Simulation summary

## clean Mo(110), Co atom (bonded to 5 C, and to Mo of the surface) of intact adsorbed dicobalt hexacarbonyl tert-butylacetylene, at a coverage of 0.65/nm²
RPBE ΔSCF on r2SCAN+rVV10 geometries results
remark: not checked against measurements; partly dissociated, with a bond stretched by over 18%; less sure for a transition metal in a compound
core-level Co 2p3/2 binding-energy shift (relative to Co bonded to 5 C and Co in gaseous CCTBA, after adding the adsorbate-free surface's work function): -3.01 eV

## cubic diamond (C), substitutional Be complexed with substitutional Be, charge +1, spin 1/2, about Cs symmetry, nucleus: C with 4 C at 1.54 to 1.56 Å, 2.46 Å from the atom with the most spin
r2SCAN on HSE06 geometries results
net spin on the atom (in its Voronoi cell): 0.025 electrons

## clean Pt(111), Si atom (in C5H16NSi2; bonded to N and 2 C, and to Pt of the surface) of reacted SiMe3(NHSiMe3) (split into C5H16NSi2 (on Pt) and CH3 (on Pt)), at a coverage of 0.94/nm²
RPBE ΔSCF on r2SCAN+rVV10 geometries results
remark: its lab check passed, but had no case like this; other products may be lower
core-level Si 2p3/2 binding energy (from the Fermi level, calibrated to one measured line): 100.07 eV

## indium zinc oxide (amorphous, 1 In per 2 Zn), Zn atom (bonded to 4 O; 3.67 Å from the defect) at an O vacancy holding one H (charge +1; as H on metal; the missing O was bonded to 4 Zn; nearest metals Zn at 1.8 Å, Zn at 1.8 Å, Zn at 2.0 Å, Zn at 2.4 Å and Zn at 3.1 Å)
HSE06 on r2SCAN geometries results
remark: such values missed their lab check; a learned potential made the glass
quadrupole coupling C_Q of ⁶⁷Zn: -12.8 MHz

## bare GaN(10-10), surface Ga atom (bonded to 3 N, and to Cl of the adsorbate; 0.1 Å below the adsorbate-free surface's top heavy atom; one of 2 alike) beside reacted Si2Cl6 (split into Cl4Si2 (on Ga and N) and 2 × Cl (on Ga)), coverage 1.01 per nm²
HSE06 ΔSCF on r2SCAN+rVV10 geometries results
remark: its lab check passed, but had no case like this; other products may be lower
core-level Ga 2p3/2 binding-energy shift (relative to the substrate's own line): 1.34 eV

## isolated neutral Lu–Hg diatomic system, ΔE = E_pair − ΣE_atom, lowest electronic state identified
scalar-relativistic LDA results
remark: not checked against measurements
interaction energy (1 Å apart): 303.9 eV
interaction energy (1.1 Å apart): 190.6 eV
interaction energy (1.2 Å apart): 122.0 eV
interaction energy (1.3 Å apart): 79.35 eV
interaction energy (1.4 Å apart): 52.20 eV
interaction energy (1.5 Å apart): 34.64 eV

## the reaction Mo(CH3NCH2)(N(CH3)2)* → Mo(N(CH3)2)* + CH3NCH2* on Si-terminated Mo5Si3(110)
harmonic transition-state theory on RPBE//rev-vdW-DF2 results
log10 of the forward rate constant in s⁻¹ (200 °C): 2.9
log10 of the forward rate constant in s⁻¹ (300 °C): 4.8
log10 of the forward rate constant in s⁻¹ (400 °C): 6.0
log10 of the backward rate constant in s⁻¹ (300 °C, per site at unit coverages): 1.6

## gallium zinc oxide (amorphous, 1 Ga per 1 Zn), Zn atom (bonded to 4 O; 3.23 Å from the defect) at interstitial H (charge +1; as a hydroxyl; nearest metals Ga at 2.4 Å, Zn at 2.6 Å, Zn at 2.9 Å, Ga at 3.2 Å and Zn at 3.2 Å)
LAK on r2SCAN geometries results
remark: such values missed their lab check; a learned potential made the glass; includes a lasting rearrangement of the glass
quadrupole coupling C_Q of ⁶⁷Zn: -26.7 MHz

## amorphous In-Ga-Zn oxide (In:Ga:Zn = 3:1:2), Zn atom (bonded to 4 O; 3.82 Å from the defect) at an O vacancy with one H 2.8 Å away (charge -1; as H on metal; the missing O was bonded to 1 In, 1 Ga and 2 Zn; the metals nearest to the vacant site are Ga at 1.5 Å, In at 1.8 Å, Zn at 2.7 Å, Zn at 2.9 Å and Zn at 3.0 Å)
r2SCAN results
remark: such values missed their lab check; a learned potential made the glass; it may ionize in a larger cell; metals trap two of the electrons, and in HSE06 such forms are almost never as stable as charge +1
quadrupole coupling C_Q of ⁶⁷Zn: 23.3 MHz
field-gradient asymmetry η: 0.69

## a-Si3N4 (NH2 areal density = 4.3 nm⁻², NH areal density = 4.3 nm⁻²), etch step (*N)2(*NH)Si(NH2) + HF(g) → (*N)2(*NH)SiF + NH3(g) (HF replacing NH2), at the Si atom initially coordinated to four N atoms at 1.71, 1.71, 1.81 and 1.85 Å, breaking the 1.71 Å bond, 1.16 nm² supercell
transition-state theory on RPBE//r2SCAN+rVV10 results
remark: r2SCAN+rVV10 missed its lab check on barriers; a proton is already shared or passed in the adsorbed state; its edge-sharing tetrahedra may be unusually reactive; one patch of a glass that a learned potential made; one site of one small amorphous model; other bonds change too; the surface is metastable, as it has a lower form
log10 of the rate constant of crossing the barrier in s⁻¹ (from the adsorbed state, 25 °C): -5.6
log10 of the rate constant of crossing the barrier in s⁻¹ (from the adsorbed state, 250 °C): 2.3
log10 of the rate constant of crossing the barrier in s⁻¹ (from the adsorbed state, 600 °C): 6.5

## monoclinic ZrO2, N atom occupying an O lattice site complexed with a N atom occupying an O lattice site, charge +2, spin 1, on the O site with 3 Zr at a mean 2.09 Å and the O site with 3 Zr at a mean 2.09 Å, about C1 symmetry
r2SCAN on HSE06 geometries results
remark: the ground state is unsure
net spin on all the N atoms: 1.54 electrons
net spin on all the O atoms: 0.22 electrons
net spin on all the Zr atoms: 0.24 electrons

## gas-phase protolysis Pt(CH3)2CpF + HF → Pt(CH3)CpF2 + CH4
CCSD(T)//ωB97X-D3(BJ) results
remark: the same calculation in ωB97M-V missed its lab check on transition metals' reaction enthalpies
reaction enthalpy at 298 K: 39.7 kJ/mol

## H_i in a-In-Hf-O (In:Hf = 5:1), S1 (155-atom structural model)
HISS + transition-state theory with r2SCAN prefactors results
remark: a learned potential made the glass; the activation energy is too high, to judge by measurements on In-Ga-Zn oxides
log10 of the defect's diffusivity in cm²/s (charge +1, at 100 °C): -20.0
log10 of the defect's diffusivity in cm²/s (charge +1, at 200 °C): -16.0
log10 of the defect's diffusivity in cm²/s (charge +1, at 300 °C): -13.4
log10 of the defect's diffusivity in cm²/s (charge +1, at 400 °C): -11.5

## RhF6* ⟶ RhF5* + F* on a 20.2 nm⁻² Rh-precovered, Si-terminated RhSi(011) surface (MnP type, b < a < c), lateral cell area: 1.58 nm²
RPBE//rev-vdW-DF2 results
energy of the transition state relative to the gas-phase reactant: -4.03 eV
energy of the transition state less that on the clean surface, both relative to the gas: 1.17 eV

## O at an interstitial site near the interface between the WS2 monolayer and its amorphous HfO2 overlayer, 0.1 Å into the monolayer WS2 from interface 1, bonded to 1 S at charge 0, bonded to 1 H + 1 Hf at charge -2
HISS results
remark: one site in one model; the defect moves or rebonds away from this site; the same calculation in HSE06 missed its lab check
effective correlation energy U (charge -1): -1.79 eV

## α-quartz SiO2, Ge atom occupying a Si lattice site complexed with a S atom occupying an O lattice site, charge -1, spin 1/2, about C1 symmetry, nucleus: Si with 4 O at 1.58 to 1.63 Å, 3.22 Å from the atom with the most spin
HSE06 results
remark: a lower, rearranged state exists; the isotropic part lacks core polarization
isotropic ²⁹Si hyperfine coupling a: -16.4 MHz
axial ²⁹Si hyperfine coupling b (A∥ = a + 2b): -0.85 MHz

## otherwise bare AlSb(110), reaction AsH3(g) + CH3* → AsH2* + CH4(g) (exchange with a surface group; the molecule's H atom bonds to the surface group's C atom, and the rest of the molecule stays on the surface) at a surface Al atom, Sb-H at a neighbouring site, 1.61 nm² periodic surface cell
rev-vdW-DF2//r2SCAN+rVV10 results
remark: not checked against measurements
adsorption energy before reaction (negative if bound): -0.72 eV
reaction energy (from the separated reactants to the separated products): -0.77 eV
reaction energy (from the separated reactants to the adsorbed products, before desorption): -0.95 eV
desorption energy of the gaseous product: 0.18 eV

## hexagonal La2O3, Co atom occupying a La lattice site, net magnetization 3 μB (q = -1), 2 μB (q = -2), metastable geometry for q = -1
DD-r2SCAN results
remark: it has rearranged away from the named sites; the host also self-traps holes; such values missed their lab check
vertical emission energy if radiative (hole capture at charge -2): 2.93 eV

## 4H-SiC, F atom occupying a C lattice site complexed with interstitial F, at the k site of C, total magnetic moment 0 μ_B for q = +2 and 1 μ_B for q = +1
r2SCAN results
remark: such values missed their lab check
relaxation energy (charge +2, from the geometry of charge +1): 0.16 eV
Huang Rhys factor (charge +2, from the geometry of charge +1): 2.2
effective phonon energy (charge +2, along the +2/+1 configuration coordinate): 53 meV
relaxation energy (charge +1, from the geometry of charge +2): 0.16 eV
Huang Rhys factor (charge +1, from the geometry of charge +2): 2.1
effective phonon energy (charge +1, along the +2/+1 configuration coordinate): 51 meV

## a-In–Ga–Zn–O with cation ratio In:Ga:Zn = 2:3:1, O atom (bonded to 2 In and 1 Ga; 3.36 Å from the defect) at an O vacancy holding one H (charge +1; as H on metal; the missing O was bonded to 1 In, 1 Ga and 2 Zn; nearest metals Zn at 1.9 Å, Zn at 2.0 Å, Ga at 2.1 Å, In at 2.4 Å and In at 3.3 Å)
r2SCAN results
remark: not checked against measurements; a learned potential made the glass; without the cell's charged background, about 0.2 eV higher per unit of positive charge; with the core hole its sign may differ
initial-state O 1s binding-energy shift (relative to its element's mean in the defect-free film): 0.06 eV
initial-state O 1s binding-energy shift (relative to the same atom without the defect): 0.21 eV

## amorphous-phase Ga2O3, O atom (bonded to 3 Ga; 3.65 Å from the defect) at interstitial H (charge +1; as a hydroxyl; nearest metals Ga at 2.4 Å, Ga at 2.5 Å, Ga at 2.8 Å, Ga at 3.0 Å and Ga at 3.1 Å)
r2SCAN results
remark: not checked against measurements; a learned potential made the glass; includes a lasting rearrangement of the glass; without the cell's charged background, about 0.2 eV higher per unit of positive charge; with the core hole its sign may differ
initial-state O 1s binding-energy shift (relative to its element's mean in the defect-free film): 0.96 eV
initial-state O 1s binding-energy shift (relative to the same atom without the defect): 0.06 eV

## indium gallium oxide (amorphous, 3 In per 1 Ga), O atom (neighbours Ga at 1.93 Å (which has 4 O), In at 2.14 Å (4 O), Ga at 2.22 Å (5 O), In at 2.24 Å (5 O)), pristine, quenched model 7
r2SCAN results
remark: not checked against measurements; a learned potential made the glass
initial-state O 1s binding-energy shift (relative to its element's mean in the defect-free film): 0.54 eV

## bare α-Al2O3(1-102), etch step CH3F(g) → CH3 (on 1 O) + F (on 1 Al) (CH3F breaking its C-F bond), 1.22 nm² cell
transition-state theory on r2SCAN+rVV10 results
remark: not checked against measurements
log10 of the rate of crossing the barrier in s⁻¹ (from the gas at 1 Torr, per free site, 250 °C): -5.8
log10 of the rate of crossing the barrier in s⁻¹ (from the gas at 1 Torr, per free site, 600 °C): -2.6
log10 of the rate constant of crossing the barrier in s⁻¹ (from the adsorbed state, 25 °C): -15.2
log10 of the rate constant of crossing the barrier in s⁻¹ (from the adsorbed state, 250 °C): -3.4
log10 of the rate constant of crossing the barrier in s⁻¹ (from the adsorbed state, 600 °C): 3.0

## O-site Cl dopant in low-density a-InGaZnO4 (4.75 g/cc), O site, original bond lengths 1.80 Å (Ga), 1.91 Å (Zn), 2.10 Å (Zn)
DD-PBE0 results
remark: a learned potential made the glass; not checked against measurements; one site in one model
Fermi level, counted upwards from the conduction band minimum, at which the ion takes two electrons and parts into a neutral O vacancy and a distant ion (charge +1): -0.41 eV

## bare Si(001) slab with the (2×1) reconstruction, band of the bend of SiH bonded to Ge and two Si (2 modes per cell) at the reacting site after the step Ge2H6(g) → Ge2H5* + H* (at the two atoms of one dimer (bare Si and bare Ge)), A_cell = 2.4 nm²
r2SCAN+rVV10 results
remark: the product may have lower forms
harmonic wavenumber (intensity-weighted mean): 619 cm-1
harmonic wavenumber with D in place of H: 460 cm-1

## clean Ir(111), band of the umbrella of CH3 bonded to C (2 modes per cell) at the reacting site after the step ZnEt* → Zn* + Et* (earlier: ZnEt2 dissociates at its bond to Et), A_cell = 1.0 nm²
rev-vdW-DF2 results
remark: not checked against measurements; the product may have lower forms
infrared intensity (per cell, field normal to the surface): 0.2 km/mol

## gaseous SiH(N(CH2)(CH3))(N(CH3)2)2
ωB97X-D3(BJ) results
dipole moment: 0.51 D

## gaseous Mg(EtCp)(OH), name: (ethylcyclopentadienyl)(hydroxo)magnesium
G0W0@ωB97X-D3(BJ)//ωB97X-D3(BJ) results
remark: not checked against measurements
binding energy of occupied level 14 (counted from the highest, with levels of like energy grouped): 18.1 eV
binding energy of occupied level 15 (counted from the highest, with levels of like energy grouped): 20.5 eV
binding energy of occupied level 16 (counted from the highest, with levels of like energy grouped): 22.4 eV
binding energy of occupied level 17 (counted from the highest, with levels of like energy grouped): 24.7 eV
binding energy of occupied level 18 (counted from the highest, with levels of like energy grouped): 27.0 eV
binding energy of occupied level 19 (counted from the highest, with levels of like energy grouped): 28.7 eV

## pristine W(110) after an uptake of 1.2 O atoms nm⁻², recoil ejection of WO from the surface, WO incl. shared ligands, outward surface-normal recoil of 11.56 eV (one trajectory), 10 W-W and 2 O-W surface bonds, W 1.16 Å below the top atom, 0.85 nm² cell, 0 K, fragment: kicked atoms plus attached ligands, detached ones removed
r2SCAN molecular dynamics results
magnetic moment within the departing fragment's atomic spheres (at 16.13 fs): 0.00 μB
magnetic moment within the departing fragment's atomic spheres (at 33.46 fs): 0.00 μB
magnetic moment within the departing fragment's atomic spheres (at 54.46 fs): 2.17 μB
magnetic moment within the departing fragment's atomic spheres (at 78.46 fs): 3.44 μB
magnetic moment within the departing fragment's atomic spheres (at 105.46 fs): 3.32 μB
magnetic moment within the departing fragment's atomic spheres (at 138.46 fs): 3.78 μB

## OH adsorbed on single-layer MoSe2 without a substrate, coverage 0.66 per nm², reacted: split into O (on Mo) and SeH (with Se from the surface, unbound), 1 O-H bond opened
ωB97M-V//r2SCAN+rVV10 results
remark: not checked against measurements; other products may be lower
reactive adsorption energy from the gas (negative if exothermic): -0.27 eV

## AlH3Cl(ads) → AlH3(ads) + Cl(ads) on Al-terminated NiAl(100)
rev-vdW-DF2 results
remark: this method missed its lab check
activation barrier from the adsorbed reactant: 0.29 eV

## amorphous Si2N2O terminated with 1.7 NH2, 3.4 OH and 3.4 NH groups per nm², etch step (*N)(*O)2SiF + H2O(g) → (*O)2SiF(OH) + *NH (H2O breaking the Si-N back bond), Si site, starting neighbours F 1.59 Å, O 1.62 Å, O 1.62 Å, N 1.70 Å, the 1.70 Å bond breaks, 1.18 nm² surface cell
r2SCAN+rVV10 results
remark: one patch of a glass that a learned potential made; one site of one small amorphous model; the surface is metastable, as it has a lower form
highest occupied level of the slab (before the step, relative to vacuum): -6.01 eV
lowest unoccupied level of the slab (before the step, relative to vacuum): -1.52 eV